Calculated properties

| compound | symmetry | system | theory | remark | E_f [eV] |
|---|---|---|---|---|---|
| ordered Ge0.1Si0.9 | R3m, #160 | neutral germanium antisite on the silicon site (site 3 of 9), 30-atom cell, Ge-rich | WC | doubtful: it includes the strain energy of another functional's geometry | 0.06 |
| ScGaS3 | - | neutral scandium antisite on the gallium site in a sheet, 35-atom cell, from the pure elements | DFT (PBE) | - | -2.25 |
| cristobalite SiO2 | P41212, #92 | neutral missing silicon atom, 24-atom cell, O-rich | PBEsol+D3(BJ) | doubtful: it includes the strain energy of another functional's geometry | 7.19 |
| TaWSe4 | P-6m2, #187 | neutral missing tantalum atom, 24-atom cell, from the pure elements | DFT (PBE) | doubtful: it includes the strain energy of another functional's geometry | 3.65 |
| ordered Ga0.5Al0.5Sb | R3m, #160 | neutral antimony antisite on the aluminum site, 28-atom cell, from the pure elements | DFT (PBE) | - | 1.67 |
| HfTaC2 | P4/mmm, #123 | neutral hafnium antisite on the tantalum site, 32-atom cell, from the pure elements | PET-MAD-S 1.6 (machine-learned potential) | - | -0.95 |
| Sb2SSeTe | R3m | neutral S-on-Sb antisite (6-fold site), 35-atom cell, from the pure elements | PBE+D3(BJ) | - | 1.70 |
| Na3AgIn2 | Fd-3m | neutral Na vacancy, 24-atom cell, from the pure elements | PET-OMat-S (machine-learned potential) | - | 0.57 |